We ran one-shot HSE06 on r²SCAN+rVV10 orbitals and geometries on a free-standing (100) film of 8 cation layers cut from tetragonal (P42/nmc) Hf0.5Zr0.5O2 (indexed on a 3.6 × 3.6 × 5.2 Å cell, Hf and Zr in alternate planes, with 2 H2O taken up on each face per 37 Å² cell) (remark: this method missed its lab check; sensitive to the arrangement of H; the k-mesh can miss a band edge) and found that its ionisation energy I from bulk Ev (mean of top and bottom faces) is 6.31 eV.
We ran HSE06 on r²SCAN+rVV10 geometries on an isolated slab with 4 metal-atom layers built from bulk P21/c HfO2 in the (111) orientation (clean slab) (remark: not checked against measurements; the k-mesh can miss a band edge) and found that its ionisation energy I (mean of top and bottom faces) is 7.87 eV, its EA (average of both surfaces) is 2.17 eV and its calculated E_gap (counting any surface states) is 5.70 eV.
We ran r²SCAN+rVV10 on an unsupported 8-cation-layer (011) slab cleaved from ferroelectric o-ZrO2 (Pca21) (polar along c, 1×2 lateral cell, O²⁻ excess on the positive face and equal deficit on the negative face, each 1 per 76 Å²) (remark: the same calculation in HSE06 missed its lab check; the k-mesh can miss a band edge) and found that its depth of the bulk valence band maximum below the vacuum level of the positive polar face is 6.28 eV and its ionization energy (IE) from the bulk VBM at the face with negative polarization charge is 6.51 eV.